First-principles data

We ran r2SCAN+D3(BJ)-ATM+SOC on InGa4P2Sb3 in R3m and found that its density of states within about 0.2 eV of the Fermi energy is 0.018 states/eV per atom.

We ran HSEsol on YbTl3 in Pm-3m and found that its density of states within about 0.2 eV of the Fermi energy is 0.446 states/eV per atom and its average electron speed at the Fermi level is 11.19 10⁵ m/s.

We ran r2SCAN+rVV10 on the (100) surface of W2RuNi in No. 139 (d_slab = 7.6 Å) and found that its density of states within about 0.2 eV of the Fermi energy is 0.770 states/eV per atom.

When the (001) surface of Hf4NbN4 in I4/m (6.8 Å film) is calculated with HSEsol, the density of states within about 0.2 eV of the Fermi energy is 0.365 states/eV per atom.